Calculated properties

Q: What does PBEsol+D3(BJ) give for an atomically thin sheet of Ga2TeSe?
A: The heat of formation is -0.27 eV atom⁻¹.

Q: What does PBEsol give for Ti2TaMoCu2 [P4mm] ((1,1) superlattice)?
A: The heat of formation is -0.15 eV atom⁻¹.